r²SCAN predicts that an O atom (bonded to 4 In; to 3 In and 1 Zn without the defect; 2.81 Å from the defect) at interstitial H (charge -1; as a hydroxyl; nearest metals Zn at 2.3 Å, In at 2.6 Å, Zn at 2.9 Å, In at 2.9 Å and Ga at 2.9 Å) in low-density a-InGaZnO4 model with ρ = 5.53 g·cm⁻³ (remark: not checked against measurements; a learned potential made the glass; metals trap two of the electrons, and in HSE06 such forms are almost never as stable as charge +1; without the cell's charged background, about 0.2 eV higher per unit of positive charge; with the core hole its sign may differ) has an O 1s BE shift (initial state only) vs. mean O BE of the defect-free film of -0.46 eV and an initial-state contribution to the O 1s binding energy shift, referenced to the same atom with no defect present of -0.21 eV.